DFT results

Ba3SrAg4Se6 [Cm] (-1.5% biaxial strain in the (100) plane, other dimensions held) was studied in DFT-PBEsol, where its softest optical mode frequency at q = 0 (negative if unstable) equals 40.89 cm⁻¹.